Calculated properties

Task: estimate the r²SCAN+rVV10 result for a free-standing (100) slab of tetragonal (P42/nmc) Hf0.5Zr0.5O2 with 7 cation layers (Miller indices referred to a 3.6 × 3.6 × 5.2 Å cell, alternating Hf and Zr planes, clean surface) (remark: not checked against measurements; it may have no barrier to the lower form; only metastable).
Answer: cation layer 1–2 spacing (surface layer = 1, avg. of both sides) 1.512 Å and cation layer 2–3 spacing (surface layer = 1, avg. of both sides) 1.945 Å

Q: What does r²SCAN+rVV10 give for a free-standing (0001) film of 4 cation layers cut from hexagonal (P-3m1) La2O3 (each face with 3 O swapped for 2 F apiece per 53 Å² cell, 2 × 2 lateral supercell, indexing cell 3.9 × 3.9 × 6.1 Å) (remark: not checked against measurements; the film left that phase as it relaxed, and what it became depends on the search; the phase may yet survive in DFT)?
A: The cation layer 1–2 spacing (surface layer = 1, avg. of both sides) is 3.290 Å and the cation layer 2–3 spacing (surface layer = 1, avg. of both sides) is 3.160 Å.

Task: estimate the r²SCAN+rVV10 result for a cubic-derived (Fm-3m) HfO2 (100) film with 6 layers of metal ions and vacuum on both sides (2 H2O adsorbed on each surface per 25 Å² cell) (remark: not checked against measurements; the film left that phase as it relaxed, and what it became depends on the search; sensitive to the arrangement of H).
Answer: out-of-plane distance between metal-ion layers 1 and 2, numbered from the termination with the higher vacuum level 2.605 Å, out-of-plane distance between metal-ion layers 2 and 3, numbered from the termination with the higher vacuum level 2.612 Å, out-of-plane distance between metal-ion layers 3 and 4, numbered from the termination with the higher vacuum level 2.613 Å, out-of-plane distance between metal-ion layers 4 and 5, numbered from the termination with the higher vacuum level 2.613 Å and out-of-plane distance between metal-ion layers 5 and 6, numbered from the termination with the higher vacuum level 2.628 Å

Q: What does r²SCAN+rVV10 give for a freestanding (111) film of cubic-phase CeO2 (fluorite, space group Fm-3m) with a thickness of 5 cation layers (ε∥ = +2% (biaxial), no surface passivation) (remark: not checked against measurements)?
A: The cation layer 1–2 spacing (surface layer = 1, avg. of both sides) is 3.042 Å and the cation layer 2–3 spacing (surface layer = 1, avg. of both sides) is 3.067 Å.

Task: estimate the r²SCAN+rVV10 result for a free-standing (010) slab of antipolar orthorhombic (Pbca) ZrO2 with 6 cation layers (orientation given for a 10.1 × 5.3 × 5.1 Å bulk cell, each surface carrying 2 adsorbed HF per 51 Å²) (remark: not checked against measurements).
Answer: cation layer 1–2 spacing (surface layer = 1, avg. of both sides) 2.599 Å, cation layer 2–3 spacing (surface layer = 1, avg. of both sides) 2.641 Å and cation layer 3–4 spacing (surface layer = 1, avg. of both sides) 2.627 Å